Calculations on a substitutional C impurity at the Mo site in α-MoTe$_{2}$ with DFT-HSE06 (remark: this charge state isn't settled) yield a r$_{min}$(C–Mo), charge state q = +2 of 1.96 Å, a C displacement from the ideal lattice site, charge state +2 of 2.77 Å, a r$_{min}$(C–Mo), charge state q = +1 of 1.96 Å, a C displacement from the ideal lattice site, charge state +1 of 2.74 Å, a r$_{min}$(C–Mo), charge state q = 0 of 1.95 Å and a C displacement from the ideal lattice site, charge state 0 of 2.72 Å.